DFT results

barium thorium oxide Ba$_{2}$ThO$_{4}$ (space group Pbam) by DFT (r2SCAN) → crystal density 7.01 g/cc, decomposition energy (negative if stable) -20 meV atom⁻¹, energy of cohesion 6.45 eV atom⁻¹
SnPbTeSe (space group R3m) by r²SCAN+rVV10 → incompressibility 43 GPa